Calculated properties

We ran SCAN on Hf₂AlO [P6₃/mmc, no. 194] (at the lattice parameters of Ti₂AlO) and found that its mean density of states in a window of roughly ±0.2 eV centred on EF is 0.389 states/eV per atom.
When LaCr₂Si₂C [P4/mmm, no. 123] is calculated with r2SCAN+rVV10, the theoretical Eg is 0.0 eV.
We ran r²SCAN on InGaAlAs₃ [P3m1, no. 156] and found that its formation enthalpy is -0.5 eV/atom.
We ran r²SCAN on Ti₆HfAl [P6̄m2, no. 187] and found that its lowest zone-center optical phonon frequency (negative if imaginary) is 82.33 cm⁻¹.
When Sc₂ZnGeO₆ [R3, no. 146] is calculated with r²SCAN, the average volume per atom is 11 Å3/atom.
We ran GGA-PBEsol on Be₂LiGaSe₄ [I4̄2m, no. 121] and found that its orientationally averaged effective hole mass (harmonic average) is 0.405 m₀, its isotropic shear modulus μ (Hill approximation) is 31.27 GPa, its Hill-averaged Young's modulus is 79.84 GPa, its C11 is 85.58 GPa and its C12 is 43.96 GPa.
We ran r²SCAN on La₂Fe₂Al₂C [C2/m, no. 12] and found that its a-axis lattice constant is 11.33 angstrom, its unit-cell parameter b is 4.172 angstrom, its lattice parameter c is 7.457 angstrom, its density ρ is 5.668 g/cm^3, its mean nearest-neighbor separation is 2.227 angstrom and its conventional unit cell angle β is 130.8 degrees.
When MnZrF₆ [Fm3̄m, no. 225] (at the lattice parameters of MnTiF₆) is calculated with HSE, the theoretical Eg is 4.9 eV.
We ran r2SCAN+D3(BJ) on ZnInF6 [R-3] and found that its mean density of states in a window of roughly ±0.2 eV centred on EF is 0.936 states/eV per atom.
When CsRb₂At₃ [P3̄m1, no. 164] (-0.5% biaxial strain parallel to (0001)) is calculated with GGA-PBEsol, the average volume per atom is 54 Å3/atom.
We ran LDA+SOC on ordered Mg₀.₅Hg₀.₅Te [P3m1, no. 156] and found that its average volume per atom is 33 Å3/atom.
We ran GGA-PBEsol on SnGe₅S₂Te₄ [Cm, no. 8] (+1% uniaxial deformation along [100]) and found that its lowest zone-center optical phonon frequency (negative if imaginary) is 42.99 cm⁻¹.
We ran r2SCAN+rVV10 on CaCdBi₂S₄Br₂ [C2/m, no. 12] and found that its orientationally averaged effective hole mass (harmonic average) is 0.835 m₀.
We ran RPA@r2SCAN on Ti₅NbC₃ [P31m, no. 157] and found that its formation enthalpy is -0.6 eV/atom.
We ran bond-order (force field) on Cd3Se2Te [P3m1] (+3% biaxial strain in the (0001) plane) and found that its average volume per atom is 31 Å3/atom.
We ran HSE on Ga2AlAs3 [P3m1] (+2.4% biaxial strain in the (0001) plane) and found that its average volume per atom is 24 Å3/atom.
When Ca₂Pd₂Cu [Immm, no. 71] is calculated with HSE (remark: doubtful: it includes the strain energy of another functional's geometry), the formation enthalpy is -0.6 eV/atom.
When CuInBi [P6₃mc, no. 186] (at the lattice parameters of AuInBi) is calculated with r2SCAN+rVV10, the theoretical Eg is 0.0 eV.
We ran LDA on Al₇P₂Sb₅ [R3m, no. 160] and found that its theoretical Eg is 0.2 eV.
When ordered AlAs₀.₇₅Sb₀.₂₅ [Pmm2, no. 25] (under 4.5 GPa pressure) is calculated with r²SCAN, the distance from Sb to its farthest first-shell neighbor is 2.592 angstrom and the ΔV/V0 is -5.538 %.
We ran PET-OMat-S (machine-learned potential) on V₂Co [I4/mcm, no. 140] and found that its isotropic shear modulus μ (Hill approximation) is 66.01 GPa, its Hill-averaged Young's modulus is 178.7 GPa, its C11 is 275.6 GPa, its C12 is 183.1 GPa, its C13 is 135.7 GPa and its C33 is 368.5 GPa.
When BeZnSn₂As₄ [I4̄2m, no. 121] is calculated with PET-OMAD-S (machine-learned potential), the lowest zone-center optical phonon frequency (negative if imaginary) is 65.97 cm⁻¹, the orientation-averaged phonon thermal conductivity at 300 K is 17.26 W/m-K, the lattice thermal conductivity perpendicular to the c axis at 300 K is 18.27 W/m-K, the lattice thermal conductivity parallel to c (300 K) is 15.24 W/m-K and the orientation-averaged phonon thermal conductivity at 300 K for isotopically pure material is 17.95 W/m-K.
We ran r²SCAN on Ni₃Pd [I4/mmm, no. 139] (at the lattice parameters of Pt₃Pd) and found that its mean density of states in a window of roughly ±0.2 eV centred on EF is 1.515 states/eV per atom, its mean Fermi speed is 2.267 10⁵ m/s, its spin polarization near the Fermi level is -80.52 % and its largest single-site spin moment (m_max) is 0.999 Bohr magnetons.
When LiCuHfBr₆ [R3, no. 146] is calculated with optB88-vdW, the average volume per atom is 27 Å3/atom.